{"formula": "Ce(PO₄)Cl", "sg": "C2/m, monoclinic", "xc": "r²SCAN", "mean Bader charge (Ce) [e]": 2.50, "mean Bader charge (P) [e]": 3.89, "mean Bader charge (O) [e]": -1.45, "mean Bader charge (Cl) [e]": -0.57}